When O at an interstitial site in a-In2O3 is calculated with DFT-HSE06 (remark: a learned potential made the glass; not checked against measurements; it may sooner change its charge at most sites; a lower hop is often missed), the standard deviation over sites of the lowest single-hop barrier (charge -2, the spare oxide ion moves on) is 0.45 eV and the standard deviation over sites of the lowest single-hop barrier (charge 0, the O-O bond passes to another pair of O) is 0.18 eV.
We ran DD-PBE0 on oxygen interstitial (O_i) in amorphous In-Zn oxide with In:Zn = 1:3 (remark: a learned potential made the glass; not checked against measurements; it may sooner change its charge at some sites; a lower hop is often missed) and found that its standard deviation over sites of the lowest single-hop barrier (charge -2, the spare oxide ion moves on) is 0.30 eV.
We ran DFT-r2SCAN on substitutional hydrogen on an oxygen site, H_O, in amorphous indium gallium tin oxide (In:Ga:Sn = 1:1:1) (remark: a learned potential made the glass; not checked against measurements; in r2SCAN it would probably ionise first at some sites) and found that its σ over sites of the lowest single-hop barrier for metal-bonded H to hydroxyl, charge +1 is 0.49 eV.
We ran HISS on Cl_i in a-In-Ga-Zn-O (In:Ga:Zn = 1:1:2) (remark: a learned potential made the glass; not checked against measurements; a lower hop is often missed; one hop doesn't show how mobile it is) and found that its site-to-site standard deviation of the lowest single-hop migration barrier of Cl in charge state -1 is 0.65 eV.
We ran DFT-r2SCAN on an O vacancy holding one H in amorphous In-Hf-Zn oxide (In:Hf:Zn = 3:1:2) (remark: a learned potential made the glass; not checked against measurements) and found that its σ over sites of the lowest single-hop barrier for metal-bonded H to hydroxyl, charge +1 is 0.28 eV and its standard deviation over sites of the lowest single-hop migration barrier for H moving between metal atoms, charge state +1 is 0.50 eV.
We ran HSE06 (relaxed in HSE06) on hydrogen interstitial (H_i) in amorphous In-W oxide with In:W = 5:1 (remark: a learned potential made the glass; not checked against measurements) and found that its std. dev. over sites of the lowest single-hop barrier for the proton to move to another O, charge +1 is 0.35 eV.
When F on O's site in amorphous Ga-Zn oxide (Ga:Zn = 5:1) is calculated with DFT-r2SCAN (remark: a learned potential made the glass; not checked against measurements; a lower hop is often missed; one hop doesn't show how mobile it is), the site-to-site standard deviation of the lowest single-hop migration barrier of F in charge state +1 is 0.57 eV.
We ran DD-PBE0 on hydrogen interstitial (H_i) in amorphous Sn-Zn oxide with Sn:Zn = 1:2 (remark: a learned potential made the glass; not checked against measurements; only 6 of 18 sites gave a value; in r2SCAN it would probably ionise first at some sites) and found that its σ over sites of the lowest single-hop barrier for metal-bonded H to hydroxyl, charge -1 is 0.25 eV.
When the O-site F dopant in low-density a-InGaZnO4 (5.24 g/cc) is calculated with DFT-r2SCAN (remark: a learned potential made the glass; not checked against measurements; a lower hop is often missed; one hop doesn't show how mobile it is), the site-to-site standard deviation of the lowest single-hop migration barrier of F in charge state +1 is 0.66 eV.
When F_i in a-In-Ga-Zn-O (In:Ga:Zn = 4:1:1) is calculated with HISS (remark: a learned potential made the glass; not checked against measurements; a lower hop is often missed; one hop doesn't show how mobile it is), the site-to-site standard deviation of the lowest single-hop migration barrier of F in charge state -1 is 0.47 eV.
We ran DFT-HSE06 on a V_O filled by two H in amorphous Ga-Zn-O, Ga:Zn = 1:5 (remark: a learned potential made the glass; not checked against measurements) and found that its between-site standard deviation of the minimum single-jump migration energy E_m for going from two H on metal atoms to one on metal and one in an OH group at charge 0 is 0.49 eV and its standard deviation among sites of the lowest energy barrier for two metal-bonded hydrogen atoms to combine into H2 in a single hop (charge 0) is 0.33 eV.
We ran DFT-r2SCAN on interstitial H in amorphous In-Sn-Zn oxide (In:Sn:Zn = 1:1:1) (remark: a learned potential made the glass; not checked against measurements) and found that its std. dev. over sites of the lowest single-hop barrier for the proton to move to another O, charge +1 is 0.26 eV.
When an O vacancy holding one H in amorphous Sn-Zn oxide (Sn:Zn = 2:1) is calculated with HISS (remark: a learned potential made the glass; not checked against measurements), the standard deviation over sites of the lowest single-hop migration barrier for H moving between metal atoms, charge state +1 is 0.29 eV.
When hydrogen interstitial (H_i) in amorphous In-Ti oxide with In:Ti = 5:1 is calculated with HISS (remark: a learned potential made the glass; not checked against measurements; in r2SCAN it would probably ionise first at some sites), the standard deviation over sites of the lowest single-hop migration barrier for H moving between metal atoms, charge state -1 is 0.30 eV.
We ran DD-PBE0 on the Cl_O defect in a-In-Ga-Zn-O with a cation ratio of In:Ga:Zn = 10:1:1 (remark: a learned potential made the glass; not checked against measurements; a lower hop is often missed; one hop doesn't show how mobile it is) and found that its site-to-site standard deviation of the lowest single-hop migration barrier of Cl in charge state +1 is 0.78 eV.
We ran DFT-r2SCAN on hydrogen interstitial (H_i) in amorphous In-Nb oxide with In:Nb = 5:1 (remark: a learned potential made the glass; not checked against measurements; in r2SCAN it would probably ionise first at some sites) and found that its standard deviation over sites of the lowest single-hop migration barrier for H moving between metal atoms, charge state -1 is 0.34 eV.
When chlorine interstitial (Cl_i) in amorphous In-Zn oxide with In:Zn = 1:1 is calculated with DD-PBE0 (remark: a learned potential made the glass; not checked against measurements; a lower hop is often missed; one hop doesn't show how mobile it is), the site-to-site standard deviation of the lowest single-hop migration barrier of Cl in charge state -1 is 0.69 eV.
When H at an interstitial site in a-SnO2 is calculated with HSE06 (relaxed in HSE06) (remark: a learned potential made the glass; not checked against measurements; only 6 of 18 sites gave a value; in r2SCAN it would probably ionise first at some sites), the standard deviation over sites of the lowest single-hop migration barrier for H moving between metal atoms, charge state -1 is 0.73 eV.